formula; space group; system; method; remark; result
(100)-oriented ordered Sb₂Se₀.₅Te₂.₅ surface; Imm2; 4.3 Å film; r²SCAN; doubtful; density of states N(E) averaged over approximately E_F ± 0.2 eV 0.343 states/eV per atom
(110)-oriented RhCo surface; I4₁/amd; 6.4 Å film; r²SCAN; -; "density of states N(E) averaged over approximately E_F ± 0.2 eV 0.844 states/eV per atom; spin polarisation near the Fermi level -61.12 %; maximum local spin moment 2.290 μB"
Ti2IrGe2; C2/m; -; HISS; -; density of states N(E) averaged over approximately E_F ± 0.2 eV 0.365 states/eV per atom
(100)-oriented WNiAl surface; Cmmm; 8.1 Å film; HSE06; -; density of states N(E) averaged over approximately E_F ± 0.2 eV 0.615 states/eV per atom
Ba3Al2GeSi; Imm2; -; r²SCAN; -; density of states N(E) averaged over approximately E_F ± 0.2 eV 0.385 states/eV per atom
BaSrGe2; Pmc21; -; PBEsol+D3(BJ); -; density of states N(E) averaged over approximately E_F ± 0.2 eV 0.363 states/eV per atom
(112̄0)-oriented Sc₄RhAu₂Ag surface; R3̄m; 11.8 Å film; LDA; -; density of states N(E) averaged over approximately E_F ± 0.2 eV 0.772 states/eV per atom
CrPt5; -; (010) film, about 12 Å thick, with Au for the outermost Pt; PBEsol; -; "density of states N(E) averaged over approximately E_F ± 0.2 eV 0.918 states/eV per atom; spin polarisation near the Fermi level 52.71 %; maximum local spin moment 2.986 μB"
(001)-oriented VNi surface; P4/nmm; 10.8 Å film; PBEsol; -; "density of states N(E) averaged over approximately E_F ± 0.2 eV 1.096 states/eV per atom; spin polarisation near the Fermi level 18.41 %; maximum local spin moment 1.186 μB"
FeCo₅Zn₂; I4/mmm; -; PBEsol; -; "density of states N(E) averaged over approximately E_F ± 0.2 eV 0.799 states/eV per atom; spin polarisation near the Fermi level -52.65 %; isotropic shear modulus μ (Hill approximation) 70.07 GPa; VRH-averaged elastic modulus E 187.7 GPa; elastic modulus C11 345.3 GPa; elastic modulus C12 62.67 GPa"
Ca₂Cu₃O₅; Cmmm; -; r²SCAN; -; density of states N(E) averaged over approximately E_F ± 0.2 eV 0.294 states/eV per atom
Ni₄Zn; -; thin film exposing the (110) face, about 12 Å thick ({210} on the underlying cubic axes), with Co for the outermost Ni; HISS; -; "density of states N(E) averaged over approximately E_F ± 0.2 eV 0.187 states/eV per atom; spin polarisation near the Fermi level 9.53 %; maximum local spin moment 1.969 μB"
(101)-oriented LuAu₄ surface; I4/m; 10.5 Å film; BLYP; -; density of states N(E) averaged over approximately E_F ± 0.2 eV 0.363 states/eV per atom
ScIrGa₂; -; thin film exposing the (110) face, about 8 Å thick (on the ordered crystal's own axes), with Mg for the outermost Sc; r²SCAN; -; density of states N(E) averaged over approximately E_F ± 0.2 eV 0.337 states/eV per atom
Fe₂Co₃; -; thin film exposing the (0001) face, about 10 Å thick ({111} on the underlying cubic axes), with Ni for the outermost Fe; BEEF-vdW; -; "density of states N(E) averaged over approximately E_F ± 0.2 eV 1.167 states/eV per atom; spin polarisation near the Fermi level -75.26 %; maximum local spin moment 1.744 μB"
RhNi₄Al₅; P4/mmm; -; r²SCAN; -; density of states N(E) averaged over approximately E_F ± 0.2 eV 0.374 states/eV per atom
(110)-oriented MnFe₂Ge surface; F4̄3m; 4.0 Å film; PBEsol; -; "density of states N(E) averaged over approximately E_F ± 0.2 eV 0.825 states/eV per atom; spin polarisation near the Fermi level -24.58 %; maximum local spin moment 2.975 μB"
D022-TiNi₃; -; -; r²SCAN; -; "density of states N(E) averaged over approximately E_F ± 0.2 eV 0.716 states/eV per atom; ⟨v_F⟩ 2.397 10⁵ m/s"
(100)-oriented PuOBr surface; P4/nmm; 10.1 Å film; optPBE-vdW; doubtful; "density of states N(E) averaged over approximately E_F ± 0.2 eV 1.634 states/eV per atom; spin polarisation near the Fermi level 100 %"
(112̄0)-oriented Sc₄GaC₂Bi surface; P6̄m2; 5.0 Å film; r2SCAN+D3(BJ); -; density of states N(E) averaged over approximately E_F ± 0.2 eV 0.292 states/eV per atom
(110)-oriented CoPtNi₂Al₂ surface; P4mm; 6.0 Å film; SOGGA; -; "density of states N(E) averaged over approximately E_F ± 0.2 eV 0.864 states/eV per atom; spin polarisation near the Fermi level -30.06 %; maximum local spin moment 1.293 μB"
CaRhSiN; P4/nmm; -; rVV10; -; density of states N(E) averaged over approximately E_F ± 0.2 eV 0.175 states/eV per atom
MgAg4Al2; R-3m; (0001) surface, 13.9 Å film; WC; -; density of states N(E) averaged over approximately E_F ± 0.2 eV 0.281 states/eV per atom
TiVMoCo; P4mm; (110) surface, 8.5 Å film; HSE06; -; density of states N(E) averaged over approximately E_F ± 0.2 eV 0.591 states/eV per atom